First-principles data

Within PBEsol, ordered Mg0.8Zn0.2Y in P4/mmm, no. 123 is found to have a density of electronic states g(E) within roughly 0.2 eV on either side of the Fermi level of 1.218 states/eV per atom. Within PBEsol, LaY4As5 in C2/m is found to have a volume per atom of 24.7 Å³/atom. Within r2SCAN+rVV10, a Pb_In center in NaAg2InCl6 in R3, no. 146 (1 out of 4) (remark: doubtful) is found to have a net magnetic moment of the simulation cell (spin only) of 0.497 Bohr magnetons and a max. atomic spin moment ms of 0.049 Bohr magnetons. Within PBEsol, monoclinic V6C5(110) in C2/m, no. 12 (12.5 Å slab) is found to have a workfunction of 3.46 eV. Ge substituting for In in Nb2Ir2In in P4/mbm (1 in 6) was studied in r2SCAN, where its cell length a equals 7.700 angstrom, its unit cell dimension c equals 2.931 angstrom, its average distance from the dopant site to its 14 nearest neighbors equals 3.120 angstrom and its ΔV/V (per-atom volumes) equals -0.472 %. Within r2SCAN, the (110) surface of Fe2Ir in C2/m (5.3 Å film) is found to have an average nearest-neighbor distance of 2.479 angstrom, an extent of the slab's atomic coordinates along the surface normal of 4.377 angstrom and a minimum interatomic distance of 2.440 angstrom. Within HSE06, VW4Si3(100) in I4/mcm, no. 140 (9.6 Å slab) is found to have a computed E_gap of 0.00 eV. Within r2SCAN, a Cd_Sb center in enargite-type Cu3SbS4 (1 out of 4) is found to have a density of electronic states g(E) within roughly 0.4 eV on either side of the Fermi level of 0.419 states/eV per atom. Within PBEsol, K4ZnAsP in R3m, no. 160 is found to have a transverse wave speed cT in a polycrystalline solid of 1.921 km/s and a Debye temperature ΘD from the average sound velocity of 196.1 K. Within PBEsol, Mg4Pd5Cu in P4/mmm is found to have a density of electronic states g(E) within roughly 0.2 eV on either side of the Fermi level of 0.292 states/eV per atom. Within PET-MAD-S 1.6 (machine-learned potential), NaCl-type InAs(110) (12.0 Å slab) is found to have an E_surf of 0.60 J m-2. Experimentally, InAs (F-43m) has a surface energy of 0.43 J/m² (single crystal, (110) face, indentation). A V_Cu^{×} center in AuAgCu2 in Pmmm, no. 47 (32-atom cell, chemical potentials of the pure elements) was studied in LDA (remark: doubtful: it includes the strain energy of another functional's geometry), where its formation energy equals 0.98 eV. Within HSEsol, Rb2NaHgF6 in Fm-3m, no. 225 (remark: doubtful: the cells may differ in a second way, such as a distortion that only some of them made, so their differences needn't come from the stated change) is found to have a density of electronic states g(E) within roughly 0.4 eV on either side of the Fermi level of 0.484 states/eV per atom. A Be_Mg center in ordered Mg0.25Cd0.75S in P3m1, no. 156 (1 out of 4) was studied in SevenNet-0 (machine-learned potential), where its substitution energy equals 1.56 eV. Within HISS, BaAgVTe3(001) in P21/m, no. 11 (9.5 Å slab) (remark: doubtful: it includes the strain energy of another functional's geometry) is found to have an E_surf of 0.38 J m-2. FePdNi(100) in I4mm, no. 107 (6.5 Å slab) was studied in PBEsol, where its net magnetic moment μ equals 1.37 μB per atom. Within LDA, an In_Ge center (6-fold site) in SrGe2O5 in C2/c, no. 15 (1 out of 8) (remark: doubtful: it includes the strain energy of another functional's geometry) is found to have a substitution energy of 2.04 eV. The (100) surface of Ni4Cu3Zn in I4/mmm (5.9 Å film) was studied in HISS (remark: doubtful: it includes the strain energy of another functional's geometry), where its E_surf equals 1.79 J m-2. Within MS-PBEl, LaRuNiGa2 in P4/nmm, no. 129 is found to have a density of electronic states g(E) within roughly 0.2 eV on either side of the Fermi level of 0.716 states/eV per atom. Y2FeGa6 in Fm-3m, no. 225 was studied in PBEsol+DMFT, where its highest long-lived on-site d-electron moment in the paramagnetic (PM) phase equals 1.012 Bohr magnetons and its largest unscreened (instantaneous) d-shell local moment equals 1.883 Bohr magnetons. ordered Rb0.5K0.5InSbH in Pm, no. 6 was studied in AM05 (remark: doubtful: it includes the strain energy of another functional's geometry), where its energy relative to the composition-weighted average of KInSbH and RbInSbH in their R3m forms equals 0.336 meV/atom. A Sb_S center (site 4 of 5) in ordered SnS1.25Te0.75 in P3m1, no. 156 (1 out of 15) was studied in revTPSS, where its density of electronic states g(E) within roughly 0.4 eV on either side of the Fermi level equals 0.361 states/eV per atom. Within HISS, the (110) surface of Co3Al2Si in P4/mmm (7.9 Å film) (remark: doubtful: it includes the strain energy of another functional's geometry) is found to have an E_surf of 1.83 J m-2. Ni2InGa2(0001) in P-3m1, no. 164 (9.7 Å slab) was studied in PBEsol, where its density of electronic states g(E) within roughly 0.2 eV on either side of the Fermi level equals 0.375 states/eV per atom. Sc3AuAl2 in P4/mmm was studied in r2SCAN+SOC, where its density of electronic states g(E) within roughly 0.4 eV on either side of the Fermi level equals 0.659 states/eV per atom. Within r2SCAN, matlockite-type YOCl(100) (5.8 Å slab) is found to have an E_surf of 0.97 J m-2. Within LDA, CoNi2Cu(100) in I4/mmm, no. 139 (3.5 Å slab) is found to have a computed E_gap of 0.00 eV. A N_O center (next to 2 Pt and 1 Ti) in TiPtO4 in I41md, no. 109 (1 out of 24) was studied in HSE06 (remark: doubtful: it includes the strain energy of another functional's geometry), where its substitution energy equals 3.13 eV. Ta substituting for Mo in Chevrel-phase NpMo6Se8 in R-3 (1 in 12) was studied in PBEsol, where its cell length a equals 9.246 angstrom, its unit cell dimension c equals 11.89 angstrom, its average distance from the dopant site to its 9 nearest neighbors equals 2.680 angstrom and its ΔV/V (per-atom volumes) equals 0.406 %. Ca2Cu2CoO2S2 in I4/mmm, no. 139 was studied in BEEF-vdW (remark: doubtful), where its max. atomic spin moment ms equals 1.130 Bohr magnetons. Within LDA, a Bi_Pt center in Tl2PtCl4Br2 in I4/mmm, no. 139 (1 out of 4) (remark: doubtful: it includes the strain energy of another functional's geometry) is found to have a substitution energy of -0.47 eV. Within r2SCAN+D3(BJ)-ATM, SrAu2AgGe(010) in Imm2, no. 44 (9.0 Å slab) is found to have a computed E_gap of 0.00 eV.